Computed values

Task: estimate the r2SCAN+U result for Sr2Mn(OH)6 (space group P21/c).
Answer: largest spin moment within a sphere 4.20 μB, mean spin splitting in the top 1 eV of filled states 0.006 eV, mean spin splitting in the bottom 1 eV of empty states 0.026 eV and best other order less best altermagnet 0.1 meV per magnetic atom